r²SCAN molecular dynamics gives the recoil ejection of W from the surface of (110) surface of tungsten, initially bare, with 4.7 hydrogen atoms added per square nanometer (θ = 0° kick along the outward normal to W, 11.54 eV, anchored by 10 W-W and 2 W-H bonds, 1.11 Å below the highest atom, 0.85 nm² cell, 0 K, single trajectory) a force pulling the W back (at 16.19 fs) of 3.51 eV/Å, a force pulling the W back (at 31.59 fs) of 3.23 eV/Å, a force pulling the W back (at 49.19 fs) of 3.69 eV/Å, a force pulling the W back (at 68.99 fs) of 3.72 eV/Å, a force pulling the W back (at 93.19 fs) of 2.91 eV/Å and a force pulling the W back (at 123.84 fs) of 1.99 eV/Å.
HSE06 on r²SCAN+rVV10 geometries gives Y- and H-doped o-HfO₂ (Pca2₁), Y on 6.25% of cation sites and H on 3.12% of anion sites (fully relaxed, one Hf₃₀Y₂O₆₂H₂ SQS, uniform shift-across (SA) switching path through Pbcm, O passing through the cation planes) a calculated band gap (at the transition state) of 5.93 eV.
PBEsol on HSE06 geometries gives a pair made of Ti on the Mg site and B on the Mg site in magnesium oxide (MgO) (charge 0, spin 3/2, about C1 symmetry, nucleus: Ti with 6 O at 2.08 to 2.26 Å, part of the defect and with the most spin) (remark: a state with opposed spins is lower; the ground state is unsure) a net spin on the atom (in its Voronoi cell) of 1.573 electrons.
r2SCAN predicts that an O atom (neighbours Ga at 1.88 Å (which has 4 O), Ga at 2.01 Å (5 O), In at 2.13 Å (5 O), In at 2.45 Å (5 O); 3.39 Å from the defect) at an O vacancy (charge 0; the missing O was bonded to 1 In, 1 Ga and 2 Zn; nearest metals In at 1.7 Å, Zn at 1.9 Å, Zn at 2.2 Å, Ga at 2.6 Å and In at 3.6 Å) in a-In–Ga–Zn–O with cation ratio In:Ga:Zn = 3:2:1 (remark: such values missed their lab check; a learned potential made the glass; includes a lasting rearrangement of the glass; the sign means little, as η is near 1) has a quadrupole coupling C_Q of ¹⁷O of 2.84 MHz and a field-gradient asymmetry η of 0.90.
LAK on r²SCAN+rVV10 geometries gives hexagonal 2H-MoSe₂ (P63/mmc) with Se sites 1.56% occupied by Cl (5.0×10²⁰ dopants/cm³) (bulk layered crystal, periodic neutral dopants, undoped r2SCAN+rVV10 lattice, site symmetry 3m, no SOC) (remark: not checked against measurements; another form is close in energy, and other methods may prefer it) a shift of the valence band edge on doping (aligned at the host's cores) of -0.021 eV, a spectral weight kept by the valence band edge of 99 %, a share of the valence band edge on Cl of 0.1 %, a shift of the conduction band edge on doping (aligned at the host's cores) of -0.073 eV, a spectral weight kept by the conduction band edge of 57 % and a share of the conduction band edge on Cl of 2.4 %.
DD-PBE0 on HSE06 geometries predicts that Hf on Al's site next to a vacancy of Al in α-Al2O3 [R-3c] (charge -3, spin 1/2, about C1 symmetry, nucleus: Al with 6 O at 1.83 to 1.99 Å, 2.92 Å from the atom with the most spin) has a quadrupole coupling eQVzz/h of ²⁷Al of 2.48 MHz and a net spin on the atom (in its Voronoi cell) of 0.008 electrons.
r²SCAN+rVV10 predicts that the etch step (*NH)SiF(CH3)2 + HCl(g) → *NH2 + SiClF(CH3)2(g) (HCl breaking the last Si-N back bond) on low-cristobalite SiO₂(101) carrying 4.9 single silanol (≡Si–OH) sites per nm² (1.63 nm² slab model) has a change in the cell's outward dipole (after the step, with any gaseous product gone, from the surface before the step) of -0.25 e Å.
r²SCAN+rVV10 predicts that a surface Hf atom (bonded to 4 O, and to O of the adsorbate; 0.9 Å below the adsorbate-free surface's top heavy atom) beside reacted HCOOH (split into CHO2 (on Hf) and H (on O)) on bare m-HfO₂(001) surface (adsorbed at a surface density of 0.95 × 10¹⁴ per cm²) (remark: the surface is metastable, as it has a lower form; other products may be lower) has a shortest bond length Hf-O of 1.92 Å, a longest bond length Hf-O of 2.13 Å and a bond length Hf-O (to the adsorbate) of 2.07 Å.
PBEsol gives Feᵢ migration in m-zirconia (path: the lowest for long-range travel along one line, charge +3) (remark: a change of spin could lower the barrier; a rival form or path lies close; not checked against measurements) a migration volume (positive if pressure raises the barrier) of 7.2 Å³.
HSE06 gives N at an interstitial site in 4H-silicon carbide (4H, q = -1) (remark: from a small supercell, whose images affect the defect strongly) a distance from N to C (the nearest C) of 1.44 Å, a stretching force constant between N and C (the nearest C) of 28.2 eV/Å², a distance from N to Si (the nearest Si) of 1.64 Å, a stretching force constant between N and Si (the nearest Si) of 30.8 eV/Å², a distance from N to Si (the 2nd nearest Si) of 1.91 Å and a stretching force constant between N and Si (the 2nd nearest Si) of 1.1 eV/Å².
HSE06 predicts that Fe on the Hf site in ordered Hf₀.₅Zr₀.₅O₂ [No. 7] (polar orthorhombic phase, Hf and Zr in alternate (001) planes, charge +1, spin 5/2, about C1 symmetry, nucleus: O with 1 Fe at 1.88 Å, 1 Hf at 2.11 Å and 1 Zr at 2.23 Å, 1.88 Å from the atom with the most spin) (remark: a lower, rearranged state exists) has an isotropic ¹⁷O hyperfine coupling a of -4.96 MHz, an axial ¹⁷O hyperfine coupling b (A∥ = a + 2b) of -4.22 MHz, a quadrupole coupling eQVzz/h of ¹⁷O of -5.31 MHz, a field-gradient asymmetry η of 0.13, a net spin on the atom (in its Voronoi cell) of 0.053 electrons and a net s spin on the atom (in its PAW sphere) of 0.003 electrons.
r²SCAN on HSE06 geometries gives Os on Zn's site in wurtzite ZnO [P63mc] (charge +3, spin 1/2, about Cs symmetry, nucleus: Zn with 3 O at 1.89 to 1.97 Å, 3.11 Å from the atom with the most spin) (remark: the isotropic part lacks core polarization) an isotropic ⁶⁷Zn hyperfine coupling a of 15.9 MHz and an axial ⁶⁷Zn hyperfine coupling b (A∥ = a + 2b) of 0.53 MHz.
RPBE//r²SCAN+rVV10 predicts that the ligand transfer F* + Si(CH3)3(NMe2) → NMe2* + SiF(CH3)3, which hands NMe2 to a top Sc atom (originally bonded to 5 F) on ScF3(100) at its fivefold site (1.62 nm² cell) (remark: not checked against measurements; the product has a lower form) has a reaction energy (from the separated reactants to the separated products) of 0.93 eV and a desorption energy of the gaseous product of 0.18 eV.
transition-state theory on RPBE//r²SCAN+rVV10 predicts that the reaction Zn(C2H5)2(g) → ZnC2H5* + C2H5* (dissociative adsorption) at two atoms of one trimer (bare As and bare As) on clean (111)B surface of InAs with 2×2 reconstruction (lateral cell area of 1.92 nm²) (remark: r2SCAN+rVV10 missed its lab check on barriers) has a log10 of the rate of crossing the barrier in s⁻¹ (from the gas at 1 Torr, per free site, 400 °C) of -10.6, a log10 of the rate of crossing the barrier in s⁻¹ (from the gas at 1 Torr, per free site, 550 °C) of -8.6 and a log10 of the rate of crossing the barrier in s⁻¹ (from the gas at 1 Torr, per free site, 700 °C) of -7.1.
r2SCAN gives N at an interstitial site in c-indium oxide (total magnetization (μB): 1 for q = +4, 0 for q = +3, metastable minimum for q = +3) (remark: the same atoms are lower as another defect; one charge would lose its carrier to a band; the host itself traps this carrier about as well; this method missed its lab check) a transition level above valence band (+4/+3) of -0.40 eV and a transition level below conduction band (+4/+3) of 2.07 eV.
r2SCAN gives an O atom (bonded to 1 In and 2 Ga; 2.92 Å from the defect) at an O vacancy holding two H (charge +2; as one H on metal and a hydroxyl; the missing O was bonded to 1 In and 2 Ga; nearest metals Ga at 1.8 Å, In at 2.2 Å, Ga at 2.5 Å, Ga at 3.4 Å and Ga at 3.8 Å) in a-In–Ga–Zn–O with cation ratio In:Ga:Zn = 2:3:1 (remark: such values missed their lab check; a learned potential made the glass) a quadrupole coupling C_Q of ¹⁷O of 5.91 MHz and a field-gradient asymmetry η of 0.34.
LAK on r²SCAN geometries gives an In atom (bonded to 6 O; to 5 O without the defect; 3.64 Å from the defect) at interstitial H (charge -1; as H on metal; nearest metals In at 1.8 Å, In at 2.2 Å, In at 2.8 Å, Ga at 3.6 Å and In at 3.6 Å) in a-In–Ga–Zn–O with cation ratio In:Ga:Zn = 3:1:1 (remark: such values missed their lab check, which had only other elements; a learned potential made the glass; the structure isn't a minimum in HSE06; usually not the lowest form at this charge; includes a lasting rearrangement of the glass) a quadrupole coupling C_Q of ¹¹⁵In of -246 MHz.
LAK ΔSCF on r²SCAN geometries predicts that an In atom (with a share of the trapped electrons; neighbours O at 2.09, 2.23, 2.31 and 2.42 Å; nearest metal Zn at 2.79 Å; 1.69 Å from the defect) at an O vacancy with one H 2.7 Å away (charge -1; as H on metal; the missing O was bonded to 2 In and 1 Zn; the metals nearest to the vacant site are Zn at 1.7 Å, In at 1.7 Å, In at 2.3 Å, Zn at 3.2 Å and In at 3.3 Å) in amorphous InGaZnO₄ with a low mass density of 5.53 g cm⁻³ (remark: not checked against measurements; a learned potential made the glass; metals trap two of the electrons, and in HSE06 such forms are almost never as stable as charge +1; without the cell's charged background, about 0.2 eV higher per unit of positive charge) has a core-level In 3d binding-energy shift (relative to its element's mean in the defect-free film) of -0.51 eV.
r²SCAN+rVV10 gives a surface Ti atom (bonded to 9 Ti, and to N of the adsorbate; level with the adsorbate-free surface's top heavy atom; one of 2 alike) beside the adsorbed product of the step NH3 → NH2* + H* (NH3 dissociates at a bond to H) on clean (0001) surface of titanium (adsorbed at a surface density of 0.84 × 10¹⁴ per cm²) (remark: the product may have lower forms) a shortest bond length Ti-Ti of 2.78 Å, a longest bond length Ti-Ti of 3.00 Å and a bond length Ti-N (to the adsorbate) of 2.24 Å.
rev-vdW-DF2 predicts that the reaction CH3CHCH2* → CH3CHCH* + H* on Al/Cu-terminated η2-CuAl(001) (axes b < c < a) (remark: not checked against measurements) has a reaction energy (each species adsorbed separately) of 0.72 eV.
HSE06 predicts that the O interstitial near the amorphous Al₂O₃/bixbyite In₂O₃(001) interface (0.0 Å into the amorphous Al2O3 from interface 2, bonded to 2 Al + 1 O at charge +2, bonded to 4 In at charge -2) (remark: one site in one model; this method missed its lab check) has an isotropic O-17 hyperfine coupling of the atom with the most spin (charge state +1) of -59.4 MHz.
r2SCAN gives an O atom (neighbours Zn at 1.99 Å (which has 4 O), Zn at 2.01 Å (3 O), Zn at 2.02 Å (4 O), In at 2.19 Å (5 O); 2.57 Å from the defect) at an O vacancy with one H 3.3 Å away (charge 0; as H on metal; the missing O was bonded to 4 Zn; the metals nearest to the vacant site are In at 1.8 Å, Zn at 2.0 Å, Zn at 2.1 Å, In at 2.5 Å and Zn at 3.4 Å) in a-InZnO (In:Zn = 1:5) (remark: a learned potential made the glass; it may ionize in a larger cell; this form is never the stable one in HSE06) a net s spin on the atom (in its PAW sphere) of 0.008 electrons and a net p spin on the atom (in its PAW sphere) of 0.054 electrons.
DD-PBE0 on HSE06 geometries predicts that a pair made of H at an interstitial site and a Si antisite on the Hf site in hafnon (hafnium silicate) (charge 0, spin 1/2, about C1 symmetry, nucleus: O with 1 H at 0.98 Å, 1 Si at 1.64 Å and 1 Hf at 2.28 Å, 2.87 Å from the atom with the most spin) (remark: this charge is never the stable one) has an isotropic ¹⁷O hyperfine coupling a of -39.2 MHz, an axial ¹⁷O hyperfine coupling b (A∥ = a + 2b) of -4.83 MHz, a quadrupole coupling eQVzz/h of ¹⁷O of -6.36 MHz and a net spin on the atom (in its Voronoi cell) of 0.026 electrons.
PBEsol gives Ga at the coincidence interface of Cu(111) with β-Si3N4(0001) (one solute atom per 0.50 nm², matched at 9:1 surface cells, rotated by 0°, Si3N4 strained by -0.3% and -0.3%) (remark: not checked against measurements; an idealized interface, with no sites tried inside the Si3N4) a segregation energy from a substitutional site in bulk Cu (negative if bound) (most stable site) of -0.16 eV.
LAK on r²SCAN geometries gives an In atom (neighbours O at 2.08, 2.09, 2.17, 2.26, 2.28 and 2.28 Å; nearest metal Zn at 3.01 Å; 2.67 Å from the defect) at interstitial H (charge +1; as a hydroxyl; nearest metals Zn at 2.4 Å, Zn at 2.5 Å, In at 2.6 Å, In at 2.7 Å and In at 2.7 Å) in amorphous In-Zn oxide (In:Zn = 1:3) (remark: such values missed their lab check, which had only other elements; a learned potential made the glass) a quadrupole coupling C_Q of ¹¹⁵In of -227 MHz and a field-gradient asymmetry η of 0.31.
r²SCAN+rVV10 predicts that an O atom (bonded to C and Ti) of intact adsorbed Ti(OiPr)4 on bare Ir(111) (coverage 0.63 per nm²) has a bond length O-C of 1.42 Å, a bond length O-Ti of 1.79 Å and a height above the adsorbate-free surface's top heavy atom of 4.4 Å.
r2SCAN predicts that an O atom (bonded to 2 In and 2 Ga; 3.93 Å from the defect) at interstitial H (charge -1; as a hydroxyl; nearest metals Ga at 2.3 Å, Ga at 2.4 Å, In at 2.6 Å, In at 2.8 Å and Ga at 3.0 Å) in a-InGaO (In:Ga = 2:1) (remark: not checked against measurements; a learned potential made the glass; it may ionize in a larger cell; metals trap two of the electrons, and in HSE06 such forms are almost never as stable as charge +1; includes a lasting rearrangement of the glass; without the cell's charged background, about 0.2 eV higher per unit of positive charge; with the core hole its sign may differ) has an initial-state O 1s binding-energy shift (relative to its element's mean in the defect-free film) of 0.34 eV and an initial-state O 1s binding-energy shift (relative to the same atom without the defect) of 0.13 eV.
DD-PBE0 on HSE06 geometries gives a pair made of H at an interstitial site and F on the O site in cubic yttrium oxide (charge -1, spin 1/2, about C1 symmetry, nucleus: Y with 6 O at 2.25 to 2.38 Å, 3.75 Å from the atom with the most spin) (remark: hardly checked against measurements for such a metal; the orbital term is left out, and may be large; the isotropic part lacks core polarization) an isotropic ⁸⁹Y hyperfine coupling a of -20.9 MHz and an axial ⁸⁹Y hyperfine coupling b (A∥ = a + 2b) of -2.73 MHz.
r²SCAN on r²SCAN+rVV10 geometries gives the reaction Se-Se + H2 → Se-H + H-Se of one molecule with one Se-Se bond in GeSe₂ in the amorphous state (at one typical 2.34 Å bond, attacked Se bonded to 1 Se and 1 Ge, leaving Se bonded to 1 Se and 1 Ge at 102° to the bond) (remark: the same calculation in r2SCAN+rVV10 missed its lab check on reaction energies; a learned potential made the glass) a reaction energy (from the free gas and the empty glass, negative if favourable) of 0.22 eV.
r²SCAN on r²SCAN+rVV10 geometries gives the reaction Si-C + HCl → Si-Cl + H-C of one molecule with one Si-C bond in H-free amorphous silicon oxycarbide with 9 at.% C (Si₄₂C₁₀O₆₄ model) (minimum encountered when sampling such bonds) (remark: barely checked against measurements; the glass is a bond-switching model; probably about 0.2 eV too low, to judge by coupled cluster on molecules) a transition-state energy (relative to the free gas and the empty glass) of 1.40 eV.
rev-vdW-DF2 gives an ordered monolayer of the thiol C18H38S (R-SH → RS* + ½ H2, R = octadecyl) on bare CoSi2(111), ending in a Si-Co-Si trilayer (5.47 molecules per nm², 2 per cell) a number of gauche bonds in the tails of 0 per cell, a mean number of bonds to the surface of 2 per molecule, a mean bond length from the molecule's S to the surface's Si of 2.24 Å and a mean bond length from the molecule's S to the surface's Co of 2.36 Å.
optB88-vdW on rev-vdW-DF2 geometries predicts that an ordered monolayer of the phosphonic acid C12H27O3P (R-PO(OH)2 → RPO3H* + ½ H2, R = dodecyl) on bare Nb(110) (5.21 molecules per nm², 2 per cell) (remark: this kind of calculation missed its lab check; such changes were mostly too negative; noisy by about 0.05 eV) has a change in work function on coating of -2.35 eV.